HSE06 hybrid DFT run on Ca3ZnAl3Ga2 (P-62m) finished: calculated band gap = 0.0 eV
HSE06 hybrid DFT run on Cs2Ba2AsSb (P4mm) finished: calculated band gap = 1.5 eV
HSE06 hybrid DFT run on NH4At (P-43m) finished: calculated band gap = 3.3 eV
HSE06 hybrid DFT run on BaPt4O8 (R-3m) (remark: doubtful: a missing or small moment may come from starting with too little spin, or none) finished: calculated band gap = 0.0 eV
HSE06 hybrid DFT run on Ca4PCl5 (C2/m) finished: calculated band gap = 2.9 eV
HSE06 hybrid DFT run on WInO4 (P21/c) finished: calculated band gap = 0.0 eV
PBEsol0 run on ordered Sn0.5Ge0.5S2 (P-42c) finished: calculated band gap = 2.9 eV
HISS+SOC run on CdHg5S4Se2 (P1) finished: calculated band gap = 1.8 eV
SOGGA11-X run on Mg3S2Se (R3m) finished: calculated band gap = 5.8 eV
DFT-LDA run on AuMg5 (P-62m) finished: calculated band gap = 0.0 eV
DD-r2SCANH run on KNaIn2Br4 (P2/m) finished: calculated band gap = 4.2 eV
HSE06 hybrid DFT run on LaRuGeSi2 (Fmm2) finished: calculated band gap = 0.0 eV